First-principles data

RPBE on r2SCAN geometries run on Ru [P63/mmc], Rh on Ru's site at the coherent twin boundary on (10-12) (remark: not checked against measurements) finished: E_seg at the tighter in-plane site of the fault, negative for binding = 0.037 eV, minimum segregation energy among sites near the fault, negative if attractive = -0.085 eV